F_O in VTa9O25 in I-4, tetragonal (at (x, y, z) = (0.18, 0.78, 0.01), Wyckoff 8g) was studied in r²SCAN with HSE06 band edges (remark: further charges may be stable), where its ε(0/+) − E_v equals 3.23 eV and its E_c − ε(0/+) equals 0.82 eV.
Within HSE06, Si on B's site in K2Zr(BO3)2 in R-3m is found to have an ε(−/+) − E_v of 3.15 eV and an E_c − ε(−/+) of 2.15 eV.
Within HSE06, Zn on Se's site in ZnBe2Se3 in Cc (site 4a at 0.1 0.42 0.37) (remark: further charges may be stable) is found to have an ε(2−/−) − E_v of 3.41 eV and an E_c − ε(2−/−) of 0.12 eV.
V_Cd in Zn4CdTe4S in Imm2, orthorhombic was studied in r²SCAN+rVV10 with HSE06 band edges (remark: further charges may be stable), where its ε(2−/−) − E_v equals 0.71 eV and its E_c − ε(2−/−) equals 1.30 eV.